Simulation summary

Al2 C1 V2 Zn1 (space group P63/mmc) by r²SCAN+rVV10 => formation energy -0.34 eV/atom
Ac3 Ir1 Mg1 (space group Imm2) by r²SCAN+rVV10 => formation energy -0.39 eV/atom
P1 Pd1 Rh1 (space group Pnma) by r2SCAN => formation energy -0.70 eV/atom
Mn1 Se3 V2 (space group P63/mmc) by r2SCAN => formation energy -1.01 eV/atom
Cu2AuTe3 (space group Cmcm) by r²SCAN+D4 => formation energy 0.01 eV/atom
Cd1 S1 Se1 Zn1 (space group P3m1) by r2SCAN => formation energy -0.83 eV/atom
Li2 N5 Ti4 (space group P-3m1) by r2SCAN => formation energy -1.62 eV/atom
thorium oxytelluride (space group P4/nmm) by HSE06 => formation energy -2.81 eV/atom
Cd8 Mg1 S8 Te1 (space group P-31m) by r2SCAN => formation energy -0.77 eV/atom
Cs3 H9 Ir2 (space group R-3c) by r2SCAN => formation energy -0.37 eV/atom
L12 ZrPt3 (space group Pm-3m) by r2SCAN => formation energy -1.10 eV/atom [measured: ZrPt3 (P63/mmc): formation enthalpy -552 kJ/mol (298 K)]
Ga2 Ir1 La1 (space group Cmcm) by r2SCAN => formation energy -0.79 eV/atom
Al12 Cs3 N10 O4 (space group P-42m) by r²SCAN+rVV10 => formation energy -1.82 eV/atom
C1 Ru3 W3 (space group Fd-3m) by r2SCAN => formation energy 0.14 eV/atom
Sr23HgZr4O32 (space group Cmmm), no spin by PBE0 => formation energy -2.91 eV/atom
Pd1 Sn1 Te1 (space group P213) by r2SCAN => formation energy -0.42 eV/atom